Cl at the interface of a Σ7 (0001) twist bicrystal of hcp Ru, substituting for Ru, 0.75 solute atoms per nm² | r2SCAN meta-GGA | minimum Cl-Ru distance: 2.40 angstrom | Q_Bader of solute Cl: -0.53 e | Δδ_n (normal expansion, relative to clean GB): 0.01 angstrom